Within r²SCAN with HSE06 band edges, terbium substituting for titanium in pseudobrookite-type Al₂TiO₅ (remark: further charges may be stable) is found to have a zero phonon line (electron capture at charge 0) of 3.31 eV, a relaxation energy (electron capture at charge 0) of 1.34 eV, a mean phonon energy (electron capture at charge 0) of 86 meV, a lower bound on the Huang Rhys factor (electron capture at charge 0) of 15.5, a classical barrier to nonradiative capture (electron capture at charge 0) of 0.73 eV and an emission peak if radiative (electron capture at charge 0) of 1.97 eV. A (001)-oriented surface of C₆H₆O₄ (#11) (H-terminated, with H, C and 2 H beneath) was studied in r²SCAN+rVV10, where its outer atoms move out from slab middle (H) equals -0.01 Å.